Calculated properties

Formula; Space group; System; Method; ε⊥ (normal to the (0001) plane) [%]
rhombohedral MnZnO3; R32; (0001) plane strained biaxially by +1.5%; DFT (PBEsol); -1.433
Fe2O3; R-3c; -3% biaxial strain in the (0001) plane; DFT (PBEsol); 3.773